Simulation summary

HISS run on 4H-SiC, C interstitial (C_i), spin magnetic moments of 0 and 1 μB in charge states +2 and +1, respectively (remark: such values missed their lab check) finished: Eem for electron capture at q = +2 (vertical, if radiative) = 1.92 eV, vertical optical transition energy for electron ionization at q = +1 = 3.11 eV, Eem for hole capture at q = +1 (vertical, if radiative) = 0.57 eV, Franck-Condon photoionization energy for hole release from charge +2 = 1.76 eV
DD-r²SCAN run on monoclinic HfO2 (P21/c), N on O's site next to interstitial H, on the O site with 3 Hf neighbours at a mean 2.08 Å, net spin 1 μB at charge +3 and 0 μB at charge +2, in a metastable form at charge +2 (remark: one charge is never the lowest (negative U); it has rearranged away from the named sites; the pair isn't bound at some charges; the host also self-traps holes; such values missed their lab check) finished: Eem for hole capture at q = +2 (vertical, if radiative) = 0.69 eV, Franck-Condon photoionization energy for hole release from charge +3 = 3.80 eV
DFT-r2SCAN run on alpha-quartz SiO2, As substituting for O (AsO), total magnetic moment 1 μB for q = +2 and 0 μB for q = +1, metastable configuration at q = +1 (remark: it has rearranged away from the named sites; a lower electronic state was found; a lower state was found; such energies were too low in their lab check) finished: Eem for electron capture at q = +2 (vertical, if radiative) = 3.22 eV, vertical optical transition energy for electron ionization at q = +1 = 5.16 eV, Eem for hole capture at q = +1 (vertical, if radiative) = 1.45 eV, Franck-Condon photoionization energy for hole release from charge +2 = 3.39 eV
DFT-r2SCAN run on Si, interstitial Re (Re_i), spin magnetic moments of 1 and 2 μB in charge states 0 and -1, respectively (remark: the spin is unsure; such energies were too low in their lab check) finished: Eem for hole capture at q = -1 (vertical, if radiative) = 0.74 eV
HISS run on β-Si3N4, N on the Si site (NSi), spin magnetic moments of 1 and 0 μB in charge states +2 and +1, respectively (remark: a lower electronic state was found; such values missed their lab check) finished: Eem for electron capture at q = +2 (vertical, if radiative) = 4.23 eV, Franck-Condon photoionization energy for hole release from charge +2 = 2.39 eV
DD-r²SCAN run on Ge, vacancy-F pair (V_Ge–F_i), spin magnetic moments of 0 and 1 μB in charge states +1 and 0, respectively (remark: such values missed their lab check) finished: Eem for electron capture at q = +1 (vertical, if radiative) = 0.58 eV, Franck-Condon photoionization energy for hole release from charge +1 = 0.13 eV
HISS run on α-Al2O3 (R-3c), interstitial Ru, net spin 1 μB at charge +3 and 0 μB at charge +2, in a metastable form at charge +3 (remark: such values missed their lab check) finished: Eem for electron capture at q = +3 (vertical, if radiative) = 5.94 eV, vertical optical transition energy for electron ionization at q = +2 = 8.29 eV, Eem for hole capture at q = +2 (vertical, if radiative) = 1.16 eV, Franck-Condon photoionization energy for hole release from charge +3 = 3.50 eV
DD-r²SCAN run on GaN, Ge substituting for N (GeN), spin magnetic moments of 2 and 1 μB in charge states +1 and 0, respectively (remark: such values missed their lab check) finished: Eem for electron capture at q = +1 (vertical, if radiative) = 1.59 eV, vertical optical transition energy for electron ionization at q = 0 = 2.69 eV, Eem for hole capture at q = 0 (vertical, if radiative) = 1.00 eV, Franck-Condon photoionization energy for hole release from charge +1 = 2.10 eV
DFT-HSE06 run on InGaZnO4 (P2/m), vacancy of In next to a vacancy of O, with its cations ordered, on the In site with 6 O neighbours at a mean 2.19 Å and the O site with 3 In + 1 Zn neighbours at a mean 2.12 Å, net spin 2 μB at charge +1 and 1 μB at charge 0 (remark: one charge is never the lowest (negative U); such energies were too low in their lab check) finished: Eem for electron capture at q = +1 (vertical, if radiative) = 1.34 eV, Franck-Condon photoionization energy for hole release from charge +1 = 1.68 eV
DD-r²SCAN run on wurtzite AlN (P63mc), vacancy of N, net spin 1 μB at charge 0 and 0 μB at charge -1 (remark: the spin is unsure; a lower electronic state was found; such values missed their lab check) finished: Eem for electron capture at q = 0 (vertical, if radiative) = 0.33 eV, vertical optical transition energy for electron ionization at q = -1 = 2.07 eV, Eem for hole capture at q = -1 (vertical, if radiative) = 4.58 eV, Franck-Condon photoionization energy for hole release from charge 0 = 6.32 eV
DD-r²SCAN run on β-Ga2O3 (C2/m, No. 12), N substituting for O (NO), 4-coordinate O site, mean O–Ga bond length 2.01 Å, spin-only moments 1 μB (charge 0) and 0 μB (charge -1), charge 0 in a higher-lying local minimum (remark: the host also self-traps holes; such values missed their lab check) finished: Eem for hole capture at q = -1 (vertical, if radiative) = 1.16 eV, Franck-Condon photoionization energy for hole release from charge 0 = 4.25 eV
DFT-HSE06 run on zinc blende SiGe, Si interstitial (Si_i), chemically ordered alloy, total spin moment of 1 μ_B in the +1 charge state and 0 μ_B in the 0 charge state (remark: one charge is never the lowest (negative U); such energies were too low in their lab check) finished: Eem for electron capture at q = +1 (vertical, if radiative) = 0.56 eV, Franck-Condon photoionization energy for hole release from charge +1 = 0.53 eV